DFT results

Calculations on Sn-site Al (Al$_{\mathrm{Sn}}$) in ZnSn$_{2}$O$_{5}$ (zinc tin oxide) in Cmcm (in the growth that favours it most) with r2SCAN with HSE06 band edges yield a formation energy with Fermi level in mid gap of 1.69 eV.
Calculations on Gd on Sr's site in BaSr2O3 in P-3m1 (in the growth that favours it most) with r2SCAN with HSE06 band edges (remark: further charges may be stable) yield a formation energy with Fermi level in mid gap of -1.58 eV.
With r2SCAN with HSE06 band edges, we obtain for Ga-site Mg (Mg$_{\mathrm{Ga}}$) in ordered CuIn$_{0.5}$Ga$_{0.5}$O$_{2}$ in P-3m1 (in the growth that favours it most) (remark: further charges may be stable) a formation energy with Fermi level in mid gap of 0.01 eV.
Calculations on Ba-site K (K$_{\mathrm{Ba}}$) in ordered Ba$_{0.75}$Sr$_{0.25}$O in Cmmm (site 2a at 0 0 0, in the growth that favours it most) with r2SCAN with HSE06 band edges (remark: further charges may be stable) yield a formation energy with Fermi level in mid gap of -0.92 eV.
With r2SCAN with HSE06 band edges, we obtain for O-site C (C$_{\mathrm{O}}$) in CuNbO$_{3}$ (copper niobium oxide) in C2/m (site 4i at 0.13 0 0.44, in the growth that favours it most) a formation energy with Fermi level in mid gap of 6.53 eV.
With r2SCAN with HSE06 band edges, we obtain for Ga-site vanadium in Sr$_{2}$LaGaO$_{5}$ (strontium lanthanum gallium oxide) in Fmmm (in the growth that favours it most) a formation energy with Fermi level in mid gap of 0.47 eV.
With r2SCAN with HSE06 band edges, we obtain for Nb-site Ti (Ti$_{\mathrm{Nb}}$) in Bi$_{7}$Nb$_{3}$O$_{18}$ (bismuth niobium oxide) in P1 (site 1a at 0.43 0.96 0.41, in the growth that favours it most) a formation energy with Fermi level in mid gap of 0.13 eV.
Calculations on Mg on Ti's site in geikielite (MgTiO3) in R-3 (in the growth that favours it most) with r2SCAN with HSE06 band edges yield a formation energy with Fermi level in mid gap of 1.40 eV.
Calculations on vanadium-site Si (Si$_{\mathrm{V}}$) in β-silver metavanadate in Cm (site 2a at 0.87 0 0.3, in equilibrium with the phases into which the crystal would decompose) with r2SCAN with HSE06 band edges yield a formation energy with Fermi level in mid gap of 1.93 eV.
Calculations on Ti-site Al (Al$_{\mathrm{Ti}}$) in ZnTi(BO$_{3}$)$_{2}$ in P2$_{1}$/c (in the growth that favours it most) with r2SCAN with HSE06 band edges (remark: further charges may be stable) yield a formation energy with Fermi level in mid gap of 0.48 eV.
With r2SCAN with HSE06 band edges, we obtain for a Mg-on-Ti antisite (Mg$_{\mathrm{Ti}}$) in BaMg$_{3}$TiN$_{4}$ (barium magnesium titanium nitride) in Cm (in the growth that favours it most) (remark: further charges may be stable) a formation energy with Fermi level in mid gap of 0.85 eV.
Calculations on In on Al's site in In2AlN3 in Cmc21 (in equilibrium with the phases into which the crystal would decompose) with r2SCAN with HSE06 band edges yield a formation energy with Fermi level in mid gap of 0.41 eV.
With r2SCAN with HSE06 band edges, we obtain for W on Ta's site in Ba3MgTa2O9 in P-3m1 (in the growth that favours it most) (remark: further charges may be stable) a formation energy with Fermi level in mid gap of -0.81 eV.
With r2SCAN with HSE06 band edges, we obtain for Y-site vanadium in Cs$_{3}$Y(PO$_{4}$)$_{2}$ in P2$_{1}$ (site 2a at 0.16 0.15 0.66, in the growth that favours it most) a formation energy with Fermi level in mid gap of 0.00 eV.
With r2SCAN+rVV10 with HSE06 band edges, we obtain for F-site O (O$_{\mathrm{F}}$) in tritin octafluoride in P2$_{1}$/c (site 4e at 0.31 0.04 0.14, in the growth that favours it most) a formation energy with Fermi level in mid gap of 0.91 eV.
With r2SCAN with HSE06 band edges, we obtain for a Ga-on-Li antisite (Ga$_{\mathrm{Li}}$) in K$_{2}$LiGaF$_{6}$ (potassium lithium gallium fluoride) in Fm-3m (in the growth that favours it most) (remark: further charges may be stable) a formation energy with Fermi level in mid gap of -0.83 eV.